Calculated properties

| crystal | symmetry | functional | formation energy [eV per atom] | lab value |
|---|---|---|---|---|
| La3Sb2S | P-3m1 | r2SCAN+rVV10 | -1.80 | - |
| KSnAs | No. 186 | HSE06+D3 | -0.47 | - |
| AgCuAl<sub>2</sub>S<sub>4</sub> | No. 82 | r2SCAN+rVV10 | -0.92 | - |
| ZrSi2-type LuGe<sub>2</sub> | - | r2SCAN | -0.59 | - |
| K2W(O2)4 | R-3c | r2SCANh | -1.21 | - |
| MgVO3 | P-1 | r2SCAN+U | -2.73 | - |
| SrNb<sub>6</sub>O<sub>16</sub> | No. 8 | r2SCANh | -2.98 | - |
| cadmium metagermanate | No. 15 | r2SCAN+rVV10 | -1.69 | - |
| CaTa<sub>2</sub>Ru<sub>3</sub> | No. 123 | r2SCAN | -0.34 | - |
| YMgTl | No. 194 | r2SCAN | -0.39 | - |
| Tl3BSe2S | P21/m | r2SCAN+rVV10 | -0.42 | - |
| C3A | No. 167 | r2SCAN | -3.25 | Ca3Al2O6 (Pa-3): formation enthalpy = -861 kcal/mol (298 K) |